DFT results

[PET-MAD-S 1.6 (machine-learned potential)] Pb₄BaS₅ in Immm: lowest optical phonon at the zone centre (negative if imaginary) = -39.96 cm⁻¹
[MACE-MPA-0 (machine-learned potential)] Co₂Ti₂Y in I4/mmm: lowest optical phonon at the zone centre (negative if imaginary) = 121.2 cm⁻¹
[MACE-MPA-0 (machine-learned potential)] Mn2Fe5Co in P4mm: lowest optical phonon at the zone centre (negative if imaginary) = 102.4 cm⁻¹
[PBEsol] SnKH in P2₁/m: lowest optical phonon at the zone centre (negative if imaginary) = 72.56 cm⁻¹